First-principles data

Task: estimate the HSE06 + spin-orbit coupling result for n-type carriers in Ba2CaB6O12 (No. 167).
Answer: Seebeck coefficient at 900 K (doping 1e+18 per cm³) -562 μV/K, Seebeck coefficient at 900 K (doping 1e+19 per cm³) -365 μV/K and Seebeck coefficient at 900 K (doping 1e+20 per cm³) -178 μV/K

Q: What does r2SCAN + spin-orbit coupling give for holes in LiN3·H2O (P63/mcm)?
A: The Seebeck coefficient at 900 K (doping 1e+18 per cm³) is 744 μV/K, the Seebeck coefficient at 900 K (doping 1e+19 per cm³) is 546 μV/K, the Seebeck coefficient at 900 K (doping 1e+20 per cm³) is 349 μV/K and the Seebeck coefficient at 900 K (doping 1e+21 per cm³) is 166 μV/K.

Task: estimate the r2SCAN + spin-orbit coupling result for holes in the valence band of LaY3O6 (No. 5) (remark: The holes are so heavy that they may hop rather than move in bands, which the calculation assumes).
Answer: Seebeck coefficient at 900 K (doping 1e+18 per cm³) 811 μV/K, Seebeck coefficient at 900 K (doping 1e+19 per cm³) 613 μV/K, Seebeck coefficient at 900 K (doping 1e+20 per cm³) 415 μV/K and Seebeck coefficient at 900 K (doping 1e+21 per cm³) 219 μV/K

Task: estimate the HSE06 + spin-orbit coupling result for n-type carriers in KPO2F2 (No. 62).
Answer: Seebeck coefficient at 900 K (doping 1e+18 per cm³) -561 μV/K, Seebeck coefficient at 900 K (doping 1e+19 per cm³) -364 μV/K and Seebeck coefficient at 900 K (doping 1e+20 per cm³) -178 μV/K

Q: What does HSE06 + spin-orbit coupling give for n-type carriers in Ca3Ni7B2 (No. 166)?
A: The Seebeck coefficient at 900 K (doping 1e+18 per cm³) is -23 μV/K, the Seebeck coefficient at 900 K (doping 1e+19 per cm³) is -23 μV/K, the Seebeck coefficient at 900 K (doping 1e+20 per cm³) is -25 μV/K and the Seebeck coefficient at 900 K (doping 1e+21 per cm³) is -33 μV/K.

Task: estimate the HSE06 + spin-orbit coupling result for holes in the valence band of SrYCuTe3 (No. 63).
Answer: Seebeck coefficient at 900 K (doping 1e+18 per cm³) 558 μV/K, Seebeck coefficient at 900 K (doping 1e+19 per cm³) 382 μV/K, Seebeck coefficient at 900 K (doping 1e+20 per cm³) 204 μV/K and Seebeck coefficient at 900 K (doping 1e+21 per cm³) 64 μV/K

Q: What does r2SCAN + spin-orbit coupling give for holes in Ba2SrTi2O7 (I4/mmm)?
A: The Seebeck coefficient at 900 K (doping 1e+18 per cm³) is 886 μV/K, the Seebeck coefficient at 900 K (doping 1e+19 per cm³) is 688 μV/K, the Seebeck coefficient at 900 K (doping 1e+20 per cm³) is 490 μV/K and the Seebeck coefficient at 900 K (doping 1e+21 per cm³) is 291 μV/K.

Task: estimate the HSE06 + spin-orbit coupling result for n-type carriers in clinopyroxene CaZnGe2O6.
Answer: Seebeck coefficient at 900 K (doping 1e+18 per cm³) -505 μV/K, Seebeck coefficient at 900 K (doping 1e+19 per cm³) -309 μV/K and Seebeck coefficient at 900 K (doping 1e+20 per cm³) -133 μV/K

Q: What does r2SCAN + spin-orbit coupling give for n-type carriers in cubic ZrP2O7 (No. 205)?
A: The Seebeck coefficient at 900 K (doping 1e+18 per cm³) is -742 μV/K, the Seebeck coefficient at 900 K (doping 1e+19 per cm³) is -544 μV/K, the Seebeck coefficient at 900 K (doping 1e+20 per cm³) is -346 μV/K and the Seebeck coefficient at 900 K (doping 1e+21 per cm³) is -154 μV/K.

Task: estimate the r2SCAN + spin-orbit coupling result for n-type carriers in CaAuSb (No. 186) (remark: The undoped crystal's own electrons and holes change the coefficient by 10 μV/K or more up to 10¹⁹ per cm³ at 300 K, up to 10²⁰ at 600 K and up to 10²⁰ at 900 K, and the second set's often at heavier doping and lower temperature too. Those values, of which some even have their sign reversed, hang on the overlap, and on giving electrons and holes the same relaxation time. r2SCAN can close a real gap).
Answer: Seebeck coefficient at 900 K (doping 1e+18 per cm³) -23 μV/K, Seebeck coefficient at 900 K (doping 1e+19 per cm³) -27 μV/K, Seebeck coefficient at 900 K (doping 1e+20 per cm³) -64 μV/K and Seebeck coefficient at 900 K (doping 1e+21 per cm³) -100 μV/K

Q: What does HSE06 + spin-orbit coupling give for n-type carriers in Cd(CH4N2S)2(SCN)2 (No. 2)?
A: The Seebeck coefficient at 900 K (doping 1e+18 per cm³) is -759 μV/K, the Seebeck coefficient at 900 K (doping 1e+19 per cm³) is -561 μV/K, the Seebeck coefficient at 900 K (doping 1e+20 per cm³) is -362 μV/K and the Seebeck coefficient at 900 K (doping 1e+21 per cm³) is -160 μV/K.

Task: estimate the HSE06 + spin-orbit coupling result for holes in TeSO4 (Ima2).
Answer: Seebeck coefficient at 900 K (doping 1e+18 per cm³) 806 μV/K, Seebeck coefficient at 900 K (doping 1e+19 per cm³) 608 μV/K, Seebeck coefficient at 900 K (doping 1e+20 per cm³) 409 μV/K and Seebeck coefficient at 900 K (doping 1e+21 per cm³) 208 μV/K